First-principles data

We ran r2SCAN+rVV10, from the Fermi surface on CsSbCl3 (space group Pm-3m) and found that its mean free-carrier plasma frequency ωpl is 4.41 eV. We ran r2SCAN, from the Fermi surface on W3IrC2 (space group P-6m2) and found that its mean free-carrier plasma frequency ωpl is 4.07 eV.